r2SCAN with the gap of HSE06, with independent particles gives brookite titanium(IV) oxide in Pbca, no. 61 an extinction coefficient k of the film at 532 nm of 0.00 and a n (film, λ = 532 nm) of 2.48.
r2SCAN with the gap of HSE06, with independent particles predicts that monoclinic Hf1 O6 Pb2 Ti1 in Pc, no. 7 has an extinction coefficient k of the film at 532 nm of 0.00 and a n (film, λ = 532 nm) of 2.46.
r2SCAN with the gap of HSE06, with independent particles gives monoclinic O6 Sb1 Ta1 Ti1 in C2, no. 5 an extinction coefficient k of the film at 532 nm of 0.00 and a n (film, λ = 532 nm) of 2.40.
r2SCAN with the gap of HSE06, with independent particles predicts that orthorhombic Ba2 Mg1 Te3 in Pnma, no. 62 has an extinction coefficient k of the film at 532 nm of 0.00 and a n (film, λ = 532 nm) of 2.65.
r2SCAN with the gap of HSE06, with independent particles predicts that cubic yttrium(III) nitride (YN) in F-43m, no. 216 has an extinction coefficient k of the film at 532 nm of 0.00 and a n (film, λ = 532 nm) of 2.56.
r2SCAN with the gap of HSE06, with independent particles predicts that tetragonal La1 N3 Sr1 Ti1 in P4/nmm, no. 129 has an extinction coefficient k of the film at 532 nm of 0.39 and a n (film, λ = 532 nm) of 3.00.
r2SCAN with the gap of HSE06, with independent particles gives rhombohedral In2 O11 Ta4 in R-3c, no. 167 an extinction coefficient k of the film at 532 nm of 0.05 and a n (film, λ = 532 nm) of 2.99.